Formula  Space group  Method  Magnetic moment [μB per atom]
Ba9Zr8TeO27  Cm, No. 8  r2SCAN meta-GGA  0.0